formula	case	method	reverse activation energy relative to the separately adsorbed products [eV]
dissociation of adsorbed CH3CH2OH into adsorbed CH3CH2O and H on Ru(0001) with 1.3 preadsorbed ethylbenzene molecules per nm²	1.59 nm² cell, PhEt: ethylbenzene	RPBE//rev-vdW-DF2	1.38